Calculated properties

an isolated pair of neutral O and Se atoms, lowest electronic state found, relative to the separate atoms by scalar-relativistic CCSD(T) (remark: not checked against measurements) => interaction energy (0.15 Å apart) 9131.4 eV, interaction energy (0.2 Å apart) 5239.9 eV, interaction energy (0.25 Å apart) 3358.9 eV, interaction energy (0.3 Å apart) 2249.0 eV, interaction energy (0.35 Å apart) 1526.5 eV, interaction energy (0.4 Å apart) 1065.0 eV
an isolated pair of neutral Rh and Xe atoms, lowest electronic state found, relative to the separate atoms by scalar-relativistic PBE0 (remark: not checked against measurements) => interaction energy (0.35 Å apart) 9046.6 eV, interaction energy (0.4 Å apart) 6261.3 eV, interaction energy (0.45 Å apart) 4533.3 eV, interaction energy (0.5 Å apart) 3369.3 eV, interaction energy (0.6 Å apart) 1916.4 eV, interaction energy (0.7 Å apart) 1109.3 eV
free pair of neutral chromium and rhenium atoms, lowest potential curve found, separated-atom asymptote set to zero by scalar-relativistic Hartree-Fock (remark: not checked against measurements; lacks spin-orbit coupling, which matters here) => interaction energy (1 Å apart) 132.2 eV, interaction energy (1.1 Å apart) 80.63 eV, interaction energy (1.2 Å apart) 50.45 eV, interaction energy (1.3 Å apart) 32.52 eV, interaction energy (1.4 Å apart) 21.54 eV, interaction energy (1.5 Å apart) 14.97 eV
an isolated pair of neutral V and Cu atoms, lowest electronic state found, relative to the separate atoms by scalar-relativistic ωB97M-V (remark: not checked against measurements) => interaction energy (1.1 Å apart) 44.90 eV, interaction energy (1.2 Å apart) 27.66 eV, interaction energy (1.3 Å apart) 17.12 eV, interaction energy (1.4 Å apart) 10.63 eV, interaction energy (1.5 Å apart) 6.545 eV, interaction energy (1.6 Å apart) 3.892 eV
an isolated pair of neutral Tc and Pt atoms, lowest electronic state found, relative to the separate atoms by scalar-relativistic PBE0 (remark: not checked against measurements) => interaction energy (0.4 Å apart) 7629.7 eV, interaction energy (0.45 Å apart) 5302.6 eV, interaction energy (0.5 Å apart) 3761.9 eV, interaction energy (0.6 Å apart) 2042.8 eV, interaction energy (0.7 Å apart) 1178.4 eV, interaction energy (0.8 Å apart) 689.9 eV
an isolated pair of neutral As and Sb atoms, lowest electronic state found, relative to the separate atoms by scalar-relativistic MP2 (remark: not checked against measurements) => interaction energy (1.4 Å apart) 32.00 eV, interaction energy (1.5 Å apart) 19.86 eV, interaction energy (1.6 Å apart) 11.57 eV, interaction energy (1.8 Å apart) 2.170 eV, interaction energy (2 Å apart) -1.784 eV, interaction energy (2.2 Å apart) -3.074 eV
free pair of neutral cobalt and strontium atoms, lowest potential curve found, separated-atom asymptote set to zero by scalar-relativistic PBE0 (remark: not checked against measurements) => interaction energy (0.25 Å apart) 10452.6 eV, interaction energy (0.3 Å apart) 6887.7 eV, interaction energy (0.35 Å apart) 4561.6 eV, interaction energy (0.4 Å apart) 3156.6 eV, interaction energy (0.45 Å apart) 2268.4 eV, interaction energy (0.5 Å apart) 1657.0 eV
free pair of neutral copper and silver atoms, lowest potential curve found, separated-atom asymptote set to zero by scalar-relativistic r2SCAN (remark: not checked against measurements) => interaction energy (0.7 Å apart) 608.6 eV, interaction energy (0.8 Å apart) 364.9 eV, interaction energy (0.9 Å apart) 227.8 eV, interaction energy (1 Å apart) 144.3 eV, interaction energy (1.1 Å apart) 91.62 eV, interaction energy (1.2 Å apart) 57.84 eV
Be–Be pair (neutral atoms, isolated), lowest potential curve found, separated-atom asymptote set to zero by scalar-relativistic MP2 (remark: not checked against measurements) => interaction energy (2 Å apart) 0.190 eV, interaction energy (2.2 Å apart) 0.047 eV
an isolated pair of neutral Fe and Hf atoms, lowest electronic state found, relative to the separate atoms by scalar-relativistic LDA (remark: not checked against measurements) => interaction energy (0.7 Å apart) 656.3 eV, interaction energy (0.8 Å apart) 358.9 eV, interaction energy (0.9 Å apart) 200.6 eV
free pair of neutral titanium and lutetium atoms, lowest potential curve found, separated-atom asymptote set to zero by scalar-relativistic MP2 (remark: not checked against measurements; far from CCSD(T), as second order isn't enough) => interaction energy (1.3 Å apart) 29.47 eV, interaction energy (1.4 Å apart) 17.95 eV, interaction energy (1.5 Å apart) 10.59 eV, interaction energy (1.6 Å apart) 5.913 eV
an isolated pair of neutral O and Cu atoms, lowest electronic state found, relative to the separate atoms by scalar-relativistic r2SCAN (remark: not checked against measurements) => interaction energy (0.125 Å apart) 11084.0 eV, interaction energy (0.15 Å apart) 7987.8 eV, interaction energy (0.2 Å apart) 4520.3 eV, interaction energy (0.25 Å apart) 2809.7 eV, interaction energy (0.3 Å apart) 1880.8 eV, interaction energy (0.35 Å apart) 1309.9 eV
free pair of neutral rubidium and gold atoms, lowest potential curve found, separated-atom asymptote set to zero by scalar-relativistic PBE0 (remark: not checked against measurements) => interaction energy (1.4 Å apart) 42.09 eV, interaction energy (1.5 Å apart) 27.37 eV, interaction energy (1.6 Å apart) 17.68 eV, interaction energy (1.8 Å apart) 6.968 eV, interaction energy (2 Å apart) 2.063 eV, interaction energy (2.2 Å apart) -0.323 eV
an isolated pair of neutral He and Co atoms, lowest electronic state found, relative to the separate atoms by scalar-relativistic CCSD(T) (remark: not checked against measurements) => interaction energy (0.25 Å apart) 759.2 eV, interaction energy (0.3 Å apart) 491.4 eV, interaction energy (0.35 Å apart) 329.3 eV, interaction energy (0.4 Å apart) 227.9 eV, interaction energy (0.45 Å apart) 162.6 eV, interaction energy (0.5 Å apart) 119.1 eV
free pair of neutral scandium and antimony atoms, lowest potential curve found, separated-atom asymptote set to zero by scalar-relativistic r2SCAN (remark: not checked against measurements) => interaction energy (1.2 Å apart) 77.35 eV, interaction energy (1.3 Å apart) 51.84 eV, interaction energy (1.4 Å apart) 34.56 eV, interaction energy (1.5 Å apart) 23.14 eV, interaction energy (1.6 Å apart) 15.51 eV, interaction energy (1.8 Å apart) 5.805 eV
free pair of neutral cadmium and tungsten atoms, lowest potential curve found, separated-atom asymptote set to zero by scalar-relativistic Hartree-Fock (remark: not checked against measurements) => interaction energy (0.4 Å apart) 7937.3 eV, interaction energy (0.45 Å apart) 5474.6 eV, interaction energy (0.5 Å apart) 3879.9 eV, interaction energy (0.6 Å apart) 2104.6 eV, interaction energy (0.7 Å apart) 1208.8 eV, interaction energy (0.8 Å apart) 709.3 eV
free pair of neutral carbon and lanthanum atoms, lowest potential curve found, separated-atom asymptote set to zero by scalar-relativistic PBE0 (remark: not checked against measurements) => interaction energy (0.45 Å apart) 931.4 eV, interaction energy (0.5 Å apart) 687.5 eV, interaction energy (0.6 Å apart) 391.1 eV, interaction energy (0.7 Å apart) 236.1 eV, interaction energy (0.8 Å apart) 147.8 eV, interaction energy (0.9 Å apart) 92.17 eV
an isolated pair of neutral O and Os atoms, lowest electronic state found, relative to the separate atoms by scalar-relativistic Hartree-Fock (remark: not checked against measurements; lacks spin-orbit coupling, which matters here) => interaction energy (0.8 Å apart) 148.9 eV, interaction energy (0.9 Å apart) 83.69 eV, interaction energy (1 Å apart) 46.93 eV, interaction energy (1.1 Å apart) 25.64 eV, interaction energy (1.2 Å apart) 13.22 eV, interaction energy (1.3 Å apart) 6.191 eV
free pair of neutral cesium and mercury atoms, lowest potential curve found, separated-atom asymptote set to zero by scalar-relativistic PBE0 (remark: not checked against measurements) => interaction energy (0.9 Å apart) 586.4 eV, interaction energy (1 Å apart) 372.1 eV, interaction energy (1.1 Å apart) 239.0 eV, interaction energy (1.2 Å apart) 156.3 eV, interaction energy (1.3 Å apart) 104.2 eV, interaction energy (1.4 Å apart) 70.69 eV
free pair of neutral fluorine and cobalt atoms, lowest potential curve found, separated-atom asymptote set to zero by scalar-relativistic LDA (remark: not checked against measurements) => interaction energy (0.125 Å apart) 11654.4 eV, interaction energy (0.15 Å apart) 8409.9 eV, interaction energy (0.2 Å apart) 4763.5 eV, interaction energy (0.25 Å apart) 2956.9 eV, interaction energy (0.3 Å apart) 1975.2 eV, interaction energy (0.35 Å apart) 1377.5 eV
free pair of neutral argon and cobalt atoms, lowest potential curve found, separated-atom asymptote set to zero by scalar-relativistic LDA (remark: not checked against measurements) => interaction energy (0.2 Å apart) 9197.2 eV, interaction energy (0.25 Å apart) 5741.0 eV, interaction energy (0.3 Å apart) 3727.3 eV, interaction energy (0.35 Å apart) 2493.6 eV, interaction energy (0.4 Å apart) 1730.6 eV, interaction energy (0.45 Å apart) 1246.9 eV
free pair of neutral nitrogen and cadmium atoms, lowest potential curve found, separated-atom asymptote set to zero by scalar-relativistic ωB97M-V (remark: not checked against measurements) => interaction energy (0.45 Å apart) 944.1 eV, interaction energy (0.5 Å apart) 700.3 eV, interaction energy (0.6 Å apart) 386.9 eV, interaction energy (0.7 Å apart) 220.5 eV, interaction energy (0.8 Å apart) 131.3 eV, interaction energy (0.9 Å apart) 81.05 eV
an isolated pair of neutral B and Ar atoms, lowest electronic state found, relative to the separate atoms by scalar-relativistic LDA (remark: not checked against measurements) => interaction energy (1.3 Å apart) 6.786 eV, interaction energy (1.4 Å apart) 4.425 eV, interaction energy (1.5 Å apart) 2.946 eV, interaction energy (1.6 Å apart) 1.990 eV, interaction energy (1.8 Å apart) 0.902 eV, interaction energy (2 Å apart) 0.354 eV
free pair of neutral carbon and mercury atoms, lowest potential curve found, separated-atom asymptote set to zero by scalar-relativistic LDA (remark: not checked against measurements) => interaction energy (0.2 Å apart) 7566.0 eV, interaction energy (0.25 Å apart) 4680.5 eV, interaction energy (0.3 Å apart) 3067.0 eV, interaction energy (0.35 Å apart) 2072.1 eV, interaction energy (0.4 Å apart) 1445.5 eV, interaction energy (0.45 Å apart) 1040.7 eV